We ran HSE06 on the P_Te defect (site 1 of 3) in triclinic ordered Ag₂Se₀.₂₅Te₀.₇₅ (space group P1, no. 1) (on 1 of 6 sublattice sites) and found that its calculated widest gap near the Fermi level is 0.502 eV and its calculated gap between filled and empty levels is 0.000 eV. When N substituting for O (site 1 of 2) in Pb2SeO4F2 (space group C2/c) (1 in 16) is calculated with HSE06, the calculated widest gap near the Fermi level is 2.479 eV, the calculated gap between filled and empty levels is 2.479 eV, the net spin moment of the cell is 1 μB and the largest spin moment on one atom is 0.662 μB. We ran HSE06 on monoclinic In₂CdS₂Se₂ (space group C2, no. 5) and found that its calculated widest gap near the Fermi level is 2.123 eV and its calculated gap between filled and empty levels is 2.123 eV. Experimentally, In2CdS2Se2 (phase not stated) has a band gap of 1.95 eV (298 K). When the Se_Zn defect in LiNbO3-type ZnGeO₃ (on 1 of 8 sublattice sites) is calculated with HISS (remark: doubtful), the calculated widest gap near the Fermi level is 2.249 eV.